Calculated properties

* a 2-atom Mg cluster on bare β-Si3N4(0001), lowest form found, unreacted with the surface: GGA-PBEsol (remark: the same calculation in r2SCAN+rVV10 missed its lab check; the surface is metastable, as it has a lower form) energy per atom relative to the bulk metal -1.46 eV, per-atom atomisation energy of the adsorbed cluster into gas-phase atoms, leaving the clean slab 3.18 eV
* amorphous SiO2 surface carrying 4.1 × 10¹⁴ OH/cm², band of the Si-O stretch of OH bonded to Hf and Si (one mode per cell) at the reacting site before the step (O)2HfCl2* + H2O → (O)2HfCl(OH)* + HCl (earlier: HfCl4 binds at O-H and loses Cl as HCl, then the grafted group loses Cl as HCl to another O-H), supercell cross-section 1.5 nm²: HSE06-D3(BJ) (remark: not checked against measurements; one small patch, and a learned potential made the glass) out-of-plane IR intensity per cell 38 km/mol
* breakdown of SiFCH3 already adsorbed on Si/Ti-terminated Ti5Si3(0001) into CH3* and SiF*: rev-vdW-DF2 (remark: not checked against measurements; the program warned about an electronic state) reaction energy at infinite separation of the adsorbed species -0.24 eV
* F-terminated Ge(111), reaction H(g) + F* → HF(g) (abstraction by a radical) at a surface Ge atom, periodic surface cell, 1.25 nm²: transition-state theory on HSE06-D3(BJ)//r2SCAN+rVV10 (remark: r2SCAN+rVV10 missed its lab check on barriers) log10 of the number of barrier crossings per second per free site from the gas at 1 Torr, 300 °C 2.4, log10 of the number of barrier crossings per second per free site from the gas at 1 Torr, 400 °C 3.0, log10 of the number of barrier crossings per second per free site from the gas at 1 Torr, 500 °C 3.4
* amorphous ZrF4 model, reaction Zr* + 4 F* + 4 C2H6(g) → Zr vacancy + Zr(C2H5)4(g) + 4 HF(g) at a top Zr atom (originally bonded to 6 F), 1.39 nm^2 surface supercell: ωB97M-V//r2SCAN+rVV10 (remark: r2SCAN+rVV10 missed its lab check on which materials etch; one site of one small amorphous model) total reaction energy per atom removed 13.16 eV
* a-In-Ga-O (cation ratio In:Ga = 1:5), O atom (bonded to 3 Ga; 2.98 Å from the defect) at an O vacancy (charge +2; the missing O was bonded to 4 Ga; nearest metals Ga at 2.2 Å, Ga at 2.3 Å, Ga at 3.1 Å, Ga at 3.1 Å and Ga at 3.1 Å): r²SCAN (remark: not checked against measurements; a learned potential made the glass; includes a lasting rearrangement of the glass; without the cell's charged background, about 0.2 eV higher per unit of positive charge; with the core hole its sign may differ) initial-state O 1s core-level shift (CLS) from the mean O binding energy in the defect-free film 0.63 eV, O 1s BE shift (initial state only, same atom, defective minus pristine) -0.16 eV
* oxidative attack of Br2 on the Ga–N bond of the GaCl2(H2O)–NH2 cluster model of GaN in water, 3 extra explicit H2O, [etchant] = 1 M, multistep oxidation pathway: ωB97M-V/SMD//B3LYP-D4 (remark: this method missed its lab check; the vibrations don't confirm a saddle; includes the metal's uptake of water; the metal may hold too few waters) ΔG_TS2 (Br-Br breaking, T = 25 °C, relative to the free reactants) 56.4 kJ/mol, Gibbs free energy of the fourth transition state (Ga-N bond cleavage) relative to the separated reactants at 25 °C 40.3 kJ/mol
* MgO, Mg-site vacancy adjacent to Mg-site Ti, charge +2, spin 1, about C2v symmetry, nucleus: Ti with 6 O at 1.88 to 2.10 Å, part of the defect, 4.58 Å from the atom with the most spin: PBEsol on HSE06 geometries (remark: HSE06, which gave the structure, may spread the hole too far) net spin within the atom's Voronoi cell -0.001 electrons
* SiH3N(CH3)2* → N(CH3)2* + SiH3* on Si-terminated NbSi2(10-12) with 13.7 preadsorbed Si atoms/nm², cell cross-section 1.53 nm^2: optB88-vdW//rev-vdW-DF2 (remark: the same calculation in rev-vdW-DF2 missed its lab check on clean surfaces' barriers; the layer has a lower arrangement that the search missed; the surface itself rearranges; it binds differently on the clean surface) ΔΔE_TS (covered − clean, each vs. gas phase) 0.74 eV
* AlN(10-10) fully covered with Al-NH2 and N-H groups (one NH2 per top Al, one H per top N), surface N atom (bonded to Al, and to Ta of the adsorbate; accepting 2 H bonds from N; level with the adsorbate-free surface's top heavy atom) beside the adsorbed product of the step N-H* + N-Ta(NH2)4* → (N)2Ta(NH2)3* + NH3 (earlier: TaCl5 binds at N-H and loses Cl as HCl, then NH3 replaces the grafted group's Cl with NH2, releasing HCl (four times)), adsorbate coverage of 1.08 per nm²: HSE06 ΔSCF on r2SCAN+rVV10 geometries (remark: its lab check passed, but had no case like this; one NH2 had gained or lost an atom beforehand, which the equation doesn't show; the product may have lower forms) N 1s core ionization energy (relative to the vacuum level of the surface with no adsorbate, calibrated using one experimental peak) 399.98 eV, ΔEB(N 1s) relative to the substrate line -0.96 eV
* InGaZnO4:Re (R3m, 11.1% substitution on the Zn site, [Re] = 1.4×10²¹ cm⁻³), Ga/Zn layered crystal (distinct Ga and Zn layers), neutral dopant superlattice, pristine r2SCAN lattice constants, dopant site symmetry 1, without spin-orbit coupling: HSE06 on r2SCAN geometries (remark: not checked against measurements; another form is close in energy, and other methods may prefer it) zone-folding-corrected Fermi velocity ratio vF(doped)/vF(undoped band) 0.98, spectral weight of the unfolded band at the Fermi surface 94 %, relative Re weight in the band's Fermi-surface states 3.3 %, pre-doping band weight on the replaced atom at EF 0.9 %
* a-In-Zn-O (cation ratio In:Zn = 5:1), O atom (bonded to 3 In and 1 Zn at 1.99 to 2.22 Å), pristine structure from quench run 5: LAK on r2SCAN geometries (remark: such values missed their lab check; a learned potential made the glass) ¹⁷O C_Q -1.01 MHz